1. PdZrMoSe6 (space group Cm), neutral Se vacancy (site 5 of 6), simulation box of 27 atoms: LDA electronic DOS in a window of about ±0.4 eV centered on the Fermi energy 0.359 states/eV per atom
2. Pb2SnHgTe4 (space group P2/m): HSE06 electronic DOS in a window of about ±0.4 eV centered on the Fermi energy 0.180 states/eV per atom
3. PbTe2 (space group I4/mcm): r2SCAN V/N 34 Å^3/atom
4. ZrRuRhGa (space group F-43m), (110) surface, 6.6 Å film: r2SCAN+SOC calculated electronic band gap 0.0 eV
5. Au2GeBi2 (space group P-1), (110) surface, 7.7 Å film: HSE12s (remark: doubtful: it includes the strain energy of another functional's geometry) E_surf 0.3 J/m2
6. NaHf2N3 (space group P-3m1), Ag at the Na position, 1 out of 4: HSE06 calculated max. energy gap near EF 2.681 eV, calculated energy gap between occupied and unoccupied states 2.681 eV
7. CoCu (space group P3m1), Fe substituting for Co (site 4 of 4), 25% Fe: r2SCAN electronic DOS in a window of about ±0.4 eV centered on the Fermi energy 0.578 states/eV per atom, spin polarization near the Fermi level -53.06 %, total spin moment ms of the cell 7.876 μ_B, maximum spin magnetic moment on a single atom 2.706 μ_B
8. MgAg5Ga6 (space group C2/m), neutral antisite Mg on the Ag sublattice (next to 6 Ag and 6 Ga), simulation box of 36 atoms: LDA electronic DOS in a window of about ±0.4 eV centered on the Fermi energy 0.336 states/eV per atom
9. Hf2Mn3Fe(10-10) slab (space group P63/mmc), 12.5 Å thick: r2SCAN+rVV10 electronic DOS in a window of about ±0.2 eV centered on the Fermi energy 0.884 states/eV per atom, spin polarization near the Fermi level -31.60 %, maximum spin magnetic moment on a single atom 3.899 μ_B
10. Fe2CoNi3 (space group Cmmm), neutral Co-on-Ni antisite (next to 2 Co, 6 Fe and 4 Ni), 36-atom cell, from the pure elements: PET-OMat-S (machine-learned potential) formation energy 0.2 eV
11. W3GeSi5 (space group Fmm2): HSE06 electronic DOS in a window of about ±0.4 eV centered on the Fermi energy 0.074 states/eV per atom
12. ScNi2Ga (space group Fm-3m): PET-OMat-S (machine-learned potential) formation energy per atom -0.6 eV atom⁻¹
13. Nb2Tl5S4Br9 (space group Immm): PBEsol calculated max. energy gap near EF 1.574 eV, calculated energy gap between occupied and unoccupied states 1.574 eV
14. SrInBF6 (space group P1), freestanding sheet, 1L: rVV10 cleavage energy Ecl 0.2 J/m2
15. FrCuO(100) slab (space group Cmcm), 6.1 Å thick: r2SCAN+D4 E_surf 0.2 J/m2
16. SrAgZn2In (space group Imm2), (100) surface, 6.5 Å film: HISS calculated electronic band gap 0.0 eV